Crystal, Symmetry, System, Theory, Result
cubic CrGe, No. 198, isolated Ga solute atom, r2SCAN meta-GGA, heat of solution of Ga -0.17 eV; heat of solution of Ga at saturation 0.22 eV; change of volume by one atom of Ga 0.9 Å³; excess of the heat at saturation over that from the element 0.39 eV
rhombohedral AlN2Ti, No. 166, isolated Ga solute atom, r2SCAN meta-GGA, heat of solution of Ga 0.61 eV; heat of solution of Ga at saturation 0.89 eV; change of volume by one atom of Ga 2.5 Å³
orthorhombic C3Ta2Ti, No. 71, isolated Ga solute atom, r2SCAN meta-GGA, heat of solution of Ga 2.59 eV; heat of solution of Ga at saturation 2.59 eV; change of volume by one atom of Ga 0.8 Å³
tetragonal CN2Ti6, No. 136, isolated Ga solute atom, r2SCAN meta-GGA, heat of solution of Ga 2.07 eV; heat of solution of Ga at saturation 3.57 eV; change of volume by one atom of Ga 17.1 Å³